DFT results

We ran r2SCAN on interstitial Ni in zinc-blende ZnS [F-43m] (in the lowest form on its migration path) (remark: not checked against measurements) and found that its algebraically smallest eigenvalue of P$_{ij}$, the elastic dipole tensor, in the 0 charge state (positive if the crystal expands) is 2.6 eV, its intermediate principal elastic dipole component, charge 0 (sign convention: positive = expansive) is 2.6 eV and its largest principal value of the elastic dipole tensor in charge state 0 (positive for lattice expansion) is 5.0 eV.

We ran DD-r²SCAN on the Nb–vacancy complex ($\mathrm{Nb_{Zr}}$–$\mathrm{V_{O}}$) in monoclinic ZrO$_{2}$ [#14] (lowest-energy configuration for each charge state) (remark: not checked against measurements) and found that its lowest principal value of the elastic dipole tensor for q = +1, E$_{F}$ = E$_{VBM}$ (positive = expansive) is -9.6 eV, its P$_{2}$ (principal elastic dipole components ordered P$_{1}$ ≤ P$_{2}$ ≤ P$_{3}$, positive = expansive), q = +1, E$_{F}$ = E$_{VBM}$ is -8.2 eV and its P$_{max}$(q = +1, E$_{F}$ = E$_{VBM}$), largest eigenvalue of the elastic dipole tensor (positive = expansion) is -4.0 eV.

We ran DD-r²SCAN on the In–H complex ($\mathrm{In_{Hf}}$–$\mathrm{H_{i}}$) in baddeleyite-type HfO$_{2}$ (lowest-energy configuration for each charge state) (remark: not checked against measurements) and found that its algebraically smallest eigenvalue of P$_{ij}$, the elastic dipole tensor, in the 0 charge state (positive if the crystal expands) is 2.2 eV, its intermediate principal elastic dipole component, charge 0 (sign convention: positive = expansive) is 5.0 eV and its largest principal value of the elastic dipole tensor in charge state 0 (positive for lattice expansion) is 8.3 eV.

When Li on Ga's site next to Si on Ga's site in beta-Ga2O3 [C2/m] (in its lowest form at each charge) is calculated with DD-r²SCAN (remark: not checked against measurements), the lowest principal value of the elastic dipole tensor for q = -1, E$_{F}$ = E$_{VBM}$ (positive = expansive) is -4.1 eV, the P$_{2}$ (principal elastic dipole components ordered P$_{1}$ ≤ P$_{2}$ ≤ P$_{3}$, positive = expansive), q = -1, E$_{F}$ = E$_{VBM}$ is -1.9 eV and the P$_{max}$(q = -1, E$_{F}$ = E$_{VBM}$), largest eigenvalue of the elastic dipole tensor (positive = expansion) is -0.4 eV.

When the As–vacancy complex ($\mathrm{As_{P}}$–$\mathrm{V_{P}}$) in zinc-blende GaP (in the lowest-energy configuration along its migration path) is calculated with HSE06 (remark: not checked against measurements), the lowest principal value of the elastic dipole tensor for q = +1, E$_{F}$ = E$_{VBM}$ (positive = expansive) is -7.2 eV, the P$_{2}$ (principal elastic dipole components ordered P$_{1}$ ≤ P$_{2}$ ≤ P$_{3}$, positive = expansive), q = +1, E$_{F}$ = E$_{VBM}$ is 1.7 eV and the P$_{max}$(q = +1, E$_{F}$ = E$_{VBM}$), largest eigenvalue of the elastic dipole tensor (positive = expansion) is 3.2 eV.

When interstitial Zn in zinc-blende GaAs [F-43m] (in the lowest form on its migration path) is calculated with PBEsol (remark: a rival form or path lies close; the same calculation in r2SCAN missed its lab check), the algebraically smallest eigenvalue of P$_{ij}$, the elastic dipole tensor, in the 0 charge state (positive if the crystal expands) is 7.0 eV, the intermediate principal elastic dipole component, charge 0 (sign convention: positive = expansive) is 7.0 eV and the largest principal value of the elastic dipole tensor in charge state 0 (positive for lattice expansion) is 7.6 eV.

We ran HSE06 on a Zn dopant on an Al site ($\mathrm{Zn_{Al}}$) in rhombohedral LaAlO$_{3}$ (lowest-energy configuration for each charge state) (remark: rough, as the host's stress is far from linear; the supercell may bias an open shell's anisotropy; not checked against measurements) and found that its algebraically smallest eigenvalue of P$_{ij}$, the elastic dipole tensor, in the 0 charge state (positive if the crystal expands) is 5.5 eV, its intermediate principal elastic dipole component, charge 0 (sign convention: positive = expansive) is 13.4 eV and its largest principal value of the elastic dipole tensor in charge state 0 (positive for lattice expansion) is 15.1 eV.

When the Al–Ga complex ($\mathrm{Al_{Sn}}$–$\mathrm{Ga_{Sn}}$) in rutile SnO$_{2}$ (lowest-energy configuration for each charge state) is calculated with HSE06 (remark: the pair may not be bound; not checked against measurements), the lowest principal value of the elastic dipole tensor for q = -2, E$_{F}$ = E$_{VBM}$ (positive = expansive) is -20.5 eV, the P$_{2}$ (principal elastic dipole components ordered P$_{1}$ ≤ P$_{2}$ ≤ P$_{3}$, positive = expansive), q = -2, E$_{F}$ = E$_{VBM}$ is -12.4 eV and the P$_{max}$(q = -2, E$_{F}$ = E$_{VBM}$), largest eigenvalue of the elastic dipole tensor (positive = expansion) is -12.0 eV.

We ran HSE06 on the Be–F complex ($\mathrm{Be_{Si}}$–$\mathrm{F_{C}}$) in 4H-SiC (lowest-energy configuration for each charge state) (remark: not checked against measurements) and found that its lowest principal value of the elastic dipole tensor for q = +1, E$_{F}$ = E$_{VBM}$ (positive = expansive) is 0.5 eV, its P$_{2}$ (principal elastic dipole components ordered P$_{1}$ ≤ P$_{2}$ ≤ P$_{3}$, positive = expansive), q = +1, E$_{F}$ = E$_{VBM}$ is 0.6 eV and its P$_{max}$(q = +1, E$_{F}$ = E$_{VBM}$), largest eigenvalue of the elastic dipole tensor (positive = expansion) is 5.7 eV.

When Ca on Ga's site next to Mn on Ga's site in wurtzite GaN [P63mc] (in its lowest form at each charge) is calculated with DD-r²SCAN (remark: not checked against measurements), the lowest principal value of the elastic dipole tensor for q = -1, E$_{F}$ = E$_{VBM}$ (positive = expansive) is 12.0 eV, the P$_{2}$ (principal elastic dipole components ordered P$_{1}$ ≤ P$_{2}$ ≤ P$_{3}$, positive = expansive), q = -1, E$_{F}$ = E$_{VBM}$ is 17.8 eV and the P$_{max}$(q = -1, E$_{F}$ = E$_{VBM}$), largest eigenvalue of the elastic dipole tensor (positive = expansion) is 18.8 eV.

We ran HSE06 on the N–N complex ($\mathrm{N_{O}}$–$\mathrm{N_{O}}$) in rutile GeO$_{2}$ (lowest-energy configuration for each charge state) (remark: the supercell may bias an open shell's anisotropy; not checked against measurements) and found that its lowest principal value of the elastic dipole tensor for q = -1, E$_{F}$ = E$_{VBM}$ (positive = expansive) is 4.6 eV, its P$_{2}$ (principal elastic dipole components ordered P$_{1}$ ≤ P$_{2}$ ≤ P$_{3}$, positive = expansive), q = -1, E$_{F}$ = E$_{VBM}$ is 8.8 eV and its P$_{max}$(q = -1, E$_{F}$ = E$_{VBM}$), largest eigenvalue of the elastic dipole tensor (positive = expansion) is 10.0 eV.

When the Li–N complex ($\mathrm{Li_{Mg}}$–$\mathrm{N_{O}}$) in magnesium oxide (MgO) [#225] (lowest-energy configuration for each charge state) is calculated with r2SCAN (remark: the supercell may bias an open shell's anisotropy; not checked against measurements), the lowest principal value of the elastic dipole tensor for q = +3, E$_{F}$ = E$_{VBM}$ (positive = expansive) is 10.2 eV, the P$_{2}$ (principal elastic dipole components ordered P$_{1}$ ≤ P$_{2}$ ≤ P$_{3}$, positive = expansive), q = +3, E$_{F}$ = E$_{VBM}$ is 13.5 eV and the P$_{max}$(q = +3, E$_{F}$ = E$_{VBM}$), largest eigenvalue of the elastic dipole tensor (positive = expansion) is 25.1 eV.

When N on Ge's site next to a vacancy of Ge in diamond-cubic Ge [Fd-3m] (in its lowest form at each charge) is calculated with HSE06, the algebraically smallest eigenvalue of P$_{ij}$, the elastic dipole tensor, in the 0 charge state (positive if the crystal expands) is -29.2 eV, the intermediate principal elastic dipole component, charge 0 (sign convention: positive = expansive) is -17.9 eV and the largest principal value of the elastic dipole tensor in charge state 0 (positive for lattice expansion) is 0.8 eV.

We ran r2SCAN on the Y–Zr complex ($\mathrm{Y_{La}}$–$\mathrm{Zr_{La}}$) in hexagonal La$_{2}$O$_{3}$ [#164] (lowest-energy configuration for each charge state) (remark: not checked against measurements) and found that its lowest principal value of the elastic dipole tensor for q = -1, E$_{F}$ = E$_{VBM}$ (positive = expansive) is -10.9 eV, its P$_{2}$ (principal elastic dipole components ordered P$_{1}$ ≤ P$_{2}$ ≤ P$_{3}$, positive = expansive), q = -1, E$_{F}$ = E$_{VBM}$ is -4.2 eV and its P$_{max}$(q = -1, E$_{F}$ = E$_{VBM}$), largest eigenvalue of the elastic dipole tensor (positive = expansion) is -3.9 eV.

When a Bi dopant on a Zn site ($\mathrm{Bi_{Zn}}$) in zinc-blende ZnTe (lowest-energy configuration for each charge state) is calculated with HSE06 (remark: not checked against measurements), the algebraically smallest eigenvalue of P$_{ij}$, the elastic dipole tensor, in the 0 charge state (positive if the crystal expands) is 6.4 eV, the intermediate principal elastic dipole component, charge 0 (sign convention: positive = expansive) is 9.1 eV and the largest principal value of the elastic dipole tensor in charge state 0 (positive for lattice expansion) is 9.1 eV.

We ran DD-r²SCAN on the B–C complex ($\mathrm{B_{Si}}$–$\mathrm{C_{N}}$) in sinoite (Si$_{2}$N$_{2}$O) (lowest-energy configuration for each charge state) (remark: the pair may not be bound; not checked against measurements) and found that its lowest principal value of the elastic dipole tensor for q = -2, E$_{F}$ = E$_{VBM}$ (positive = expansive) is -1.3 eV, its P$_{2}$ (principal elastic dipole components ordered P$_{1}$ ≤ P$_{2}$ ≤ P$_{3}$, positive = expansive), q = -2, E$_{F}$ = E$_{VBM}$ is 3.3 eV and its P$_{max}$(q = -2, E$_{F}$ = E$_{VBM}$), largest eigenvalue of the elastic dipole tensor (positive = expansion) is 4.6 eV.

We ran r2SCAN on N on C's site next to a vacancy of C in rock-salt TaC [Fm-3m] (in the lowest form on its migration path) (remark: a rival form or path lies close; not checked against measurements) and found that its minimum principal component of the elastic dipole tensor (positive = expansive) is -5.8 eV, its middle principal value of the elastic dipole tensor P$_{ij}$ (positive = expands the crystal) is -5.3 eV and its maximum eigenvalue of the elastic dipole tensor P$_{ij}$ (positive = expansive) is -5.0 eV.

When Sc on Zn's site next to a vacancy of Zn in wurtzite ZnO [P63mc] (in the lowest form on its migration path) is calculated with HSE06 (remark: a rival form or path lies close; not checked against measurements), the lowest principal value of the elastic dipole tensor for q = -1, E$_{F}$ = E$_{VBM}$ (positive = expansive) is -0.7 eV, the P$_{2}$ (principal elastic dipole components ordered P$_{1}$ ≤ P$_{2}$ ≤ P$_{3}$, positive = expansive), q = -1, E$_{F}$ = E$_{VBM}$ is 4.5 eV and the P$_{max}$(q = -1, E$_{F}$ = E$_{VBM}$), largest eigenvalue of the elastic dipole tensor (positive = expansion) is 5.2 eV.

We ran DD-r²SCAN on Ti on Si's site next to a vacancy of N in beta-Si3N4 [P63/m] (in its lowest form at each charge) (remark: not checked against measurements) and found that its lowest principal value of the elastic dipole tensor for q = +1, E$_{F}$ = E$_{VBM}$ (positive = expansive) is -4.7 eV, its P$_{2}$ (principal elastic dipole components ordered P$_{1}$ ≤ P$_{2}$ ≤ P$_{3}$, positive = expansive), q = +1, E$_{F}$ = E$_{VBM}$ is 3.1 eV and its P$_{max}$(q = +1, E$_{F}$ = E$_{VBM}$), largest eigenvalue of the elastic dipole tensor (positive = expansion) is 5.5 eV.

We ran r2SCAN on the Ga–Hf complex ($\mathrm{Ga_{Al}}$–$\mathrm{Hf_{Al}}$) in wurtzite AlN (lowest-energy configuration for each charge state) (remark: not checked against measurements) and found that its lowest principal value of the elastic dipole tensor for q = -1, E$_{F}$ = E$_{VBM}$ (positive = expansive) is 11.1 eV, its P$_{2}$ (principal elastic dipole components ordered P$_{1}$ ≤ P$_{2}$ ≤ P$_{3}$, positive = expansive), q = -1, E$_{F}$ = E$_{VBM}$ is 25.8 eV and its P$_{max}$(q = -1, E$_{F}$ = E$_{VBM}$), largest eigenvalue of the elastic dipole tensor (positive = expansion) is 27.8 eV.

We ran HSE06 on a Co interstitial ($\mathrm{Co_{i}}$) in calcium fluoride (CaF$_{2}$) [#225] (in the lowest-energy configuration along its migration path) (remark: the supercell may bias an open shell's anisotropy; not checked against measurements) and found that its lowest principal value of the elastic dipole tensor for q = +1, E$_{F}$ = E$_{VBM}$ (positive = expansive) is 3.6 eV, its P$_{2}$ (principal elastic dipole components ordered P$_{1}$ ≤ P$_{2}$ ≤ P$_{3}$, positive = expansive), q = +1, E$_{F}$ = E$_{VBM}$ is 3.6 eV and its P$_{max}$(q = +1, E$_{F}$ = E$_{VBM}$), largest eigenvalue of the elastic dipole tensor (positive = expansion) is 8.7 eV.

When a Sn-vacancy complex ($\mathrm{Sn_{C}}$–$\mathrm{V_{C}}$) in cubic diamond (C) (lowest-energy configuration for each charge state) is calculated with HSE06, the algebraically smallest eigenvalue of P$_{ij}$, the elastic dipole tensor, in the 0 charge state (positive if the crystal expands) is 2.2 eV, the intermediate principal elastic dipole component, charge 0 (sign convention: positive = expansive) is 44.2 eV and the largest principal value of the elastic dipole tensor in charge state 0 (positive for lattice expansion) is 44.2 eV.

When the Ti–H complex ($\mathrm{Ti_{Hf}}$–$\mathrm{H_{i}}$) in hafnon (HfSiO$_{4}$) (lowest-energy configuration for each charge state) is calculated with DD-r²SCAN (remark: the supercell may bias an open shell's anisotropy; not checked against measurements), the algebraically smallest eigenvalue of P$_{ij}$, the elastic dipole tensor, in the 0 charge state (positive if the crystal expands) is -2.2 eV, the intermediate principal elastic dipole component, charge 0 (sign convention: positive = expansive) is -0.1 eV and the largest principal value of the elastic dipole tensor in charge state 0 (positive for lattice expansion) is 3.5 eV.

When the Te–Te complex ($\mathrm{Te_{Si}}$–$\mathrm{Te_{Si}}$) in diamond cubic Si [#227] (lowest-energy configuration for each charge state) is calculated with DD-r²SCAN, the lowest principal value of the elastic dipole tensor for q = +2, E$_{F}$ = E$_{VBM}$ (positive = expansive) is 14.0 eV, the P$_{2}$ (principal elastic dipole components ordered P$_{1}$ ≤ P$_{2}$ ≤ P$_{3}$, positive = expansive), q = +2, E$_{F}$ = E$_{VBM}$ is 14.0 eV and the P$_{max}$(q = +2, E$_{F}$ = E$_{VBM}$), largest eigenvalue of the elastic dipole tensor (positive = expansion) is 21.2 eV.